crystal, symmetry, functional, volume [Å³ per atom]
Al2BGaP4, "Imm2, no. 44", GGA-PBEsol, 18.0
CoCuLa2O6, "R-3, no. 148", r²SCAN, 11.5